With HISS, we obtain for Si substituting for Ge in YGeS (I4/mmm) (1 in 10) a density of states within about 0.4 eV of the Fermi energy of 0.259 states/eV per atom.